Computed values

| compound | symmetry | method | B_0 [GPa] |
|---|---|---|---|
| BaSrO2 | P4/mmm | rigid-ion Morse (force field) | 64 |